K2TiMoN4 in Pca21 was studied in HSE06, where its computed energy band gap equals 2.7 eV.
Si3B3O9N in R32 was studied in GW (G0W0 from r2SCAN), where its computed energy band gap equals 9.3 eV.
NdSbSe in Pnma was studied in HSE06 (remark: 4f levels left out), where its computed energy band gap equals 0.4 eV.
Y3InTe6 in R3 was studied in HSE06, where its computed energy band gap equals 1.0 eV.
AsPo2 in P21/c was studied in HSE06, where its computed energy band gap equals 0.3 eV.
AgNbO3 in R3c was studied in HSE06, where its computed energy band gap equals 3.5 eV. In experiments on AgNbO3 (perovskite), the band gap is 2.8 eV.
ZrI2 in P63/mmc was studied in r2SCAN, where its computed energy band gap equals 0.6 eV. In experiments on ZrI2 (α (β-MoTe2 type), P21/m), the band gap is 0.1 eV (approximate, electrical).
Within r2SCAN+rVV10, Cd2GeTe2Se in R3m, No. 160 is found to have a computed energy band gap of 1.1 eV.
Within r2SCAN+U, Pb4Bi3Fe2Cr3O16 in C2, No. 5 is found to have a computed energy band gap of 1.5 eV.
Within HSE06, CaGa2As2 in R-3m, No. 166 is found to have a computed energy band gap of 0.4 eV.
Within HSE06, Cs2YAlO4 in Pca21, No. 29 is found to have a computed energy band gap of 5.2 eV.
Within HSE06, NaCu3HfSe4 in P-43m, No. 215 is found to have a computed energy band gap of 2.4 eV.
Within HSE06, MgCd(CN2)2 in R-3m, No. 166 is found to have a computed energy band gap of 4.3 eV.
CdGeS in Imm2, No. 44 was studied in HSE06, where its computed energy band gap equals 0.8 eV.
LiBiSe2 in P41212 was studied in HSE06, where its computed energy band gap equals 0.9 eV.
Within HSE06, Hg3Te2S in Imm2, No. 44 (remark: without spin-orbit coupling) is found to have a computed energy band gap of 0.0 eV.